Zr$_3$GaO (space group #63), neutral vacant Zr site (14-fold site), 30-atom supercell, elemental reference states; r²SCAN; defect formation enthalpy ΔH$_f$ 2.50 eV
Y2Pt4InGa3 (space group P-4m2), neutral Ga vacancy (5-fold site), 30-atom cell; TM; DOS within ~0.4 eV of E$_F$ 0.492 states/eV per atom
MgBeSe$_2$ (space group #8), neutral vacant Se site (next to 2 Be), 48-atom supercell, elemental reference states; r²SCAN; defect formation enthalpy ΔH$_f$ 4.41 eV
GaAsO4 (space group C2221), (110) surface, 5.0 Å film; LAK; ionization potential (IP) 8.79 eV
Ba2CdPoO6 (space group Fm-3m), N substituting for O, 1 in 24; PBEsol+D3(BJ) (remark: doubtful: it includes the strain energy of another functional's geometry); substitutional energy 4.43 eV
In$_4$GaBAs$_6$ (space group #1), neutral Ga-on-In antisite (site 1 of 4), 36 atoms per supercell; r²SCAN; mean radial shift ⟨Δr⟩ of the defect's first neighbours (negative if inward) -0.139 Å; largest atomic shift in the host crystal 0.151 Å
Sc$_6$As$_2$Te$_3$Se (space group #12), neutral Se-on-As antisite, 36-atom supercell, elemental reference states; HSE (remark: doubtful: it includes the strain energy of another functional's geometry); defect formation enthalpy ΔH$_f$ -0.05 eV
Ta$_4$VMoC$_4$ (space group #2), substitutional Sc on the Ta site (site 2 of 2), 1 in every 12 substituted; HSE (remark: doubtful: the cells may differ in a second way, such as a distortion that only some of them made, so their differences needn't come from the stated change); DOS within ~0.4 eV of E$_F$ 0.362 states/eV per atom